First-principles data

formula	system	functional	remark	result
pristine Ru(0001)	reaction HfCl4 → HfCl3* + Cl* at a full inhibitor layer of benzotriazole (bound by benzotriazole → C6H5N3*; 1.9 per nm²), less one molecule per cell,, 1.57 nm² cell	optB88-vdW//r2SCAN+rVV10	not checked against measurements	ΔE‡ relative to the separated reactants -2.59 eV; activation barrier from the adsorbed state 0.08 eV; shift of the transition-state energy by the inhibitor, inhibited less uninhibited surface, each at its best site -0.34 eV; reaction energy to the adsorbed products, relative to the separated reactants -2.61 eV
HfSiO4 in the amorphous state	reaction Hf-O + NH3 → Hf-NH2 + H-O of one molecule with one Hf-O bond, at one 2.16 Å bond picked as typical, with the attacked Hf bonded to 7 O, and the leaving O to 3 Hf at angles of 90° and 147° to the bond	r2SCAN on r2SCAN+rVV10 geometries	barely checked against measurements; a learned potential made the glass; other bonds change too; probably about 0.2 eV too low, to judge by coupled cluster on molecules; the search is unsure in glasses with a metal; the attacked bond doesn't fully break	transition-state energy relative to the gas-phase molecule and pristine glass 1.50 eV
amorphous organosilicate dielectric (SiCOH) containing one -CH3 group per silicon atom (simulated as Si22C22O33H66)	reaction Si-CH3 + HF → Si-F + CH4 of one molecule with one Si-CH3 bond, mean over 3 typical bonds	rev-vdW-DF2 on r2SCAN+rVV10 geometries	barely checked against measurements; the glass is a bond-switching model; probably about 0.2 eV too low, to judge by coupled cluster on molecules	transition-state energy relative to the gas-phase molecule and pristine glass 1.46 eV; reaction barrier measured from the molecule's most stable state beside the bond 1.92 eV
hydrogenated amorphous SiCN with 39 atomic percent hydrogen (simulated as Si36N22C28H54)	reaction Si-CH3 + HBr → Si-Br + CH4 of one molecule with one Si-CH3 bond, at one 1.87 Å bond picked for a low transition state, with the attacked Si bonded to 1 N and 3 C, and the leaving C to 3 H and 1 Si at angles of 111°, 111° and 112° to the bond	PBE0-D3(BJ) on r2SCAN+rVV10 geometries	barely checked against measurements; the glass is a bond-switching model; probably about 0.2 eV too low, to judge by coupled cluster on molecules; the highest of 2 saddles; a higher saddle may lie on the way	transition-state energy relative to the gas-phase molecule and pristine glass 0.47 eV; reaction barrier measured from the molecule's most stable state beside the bond 0.77 eV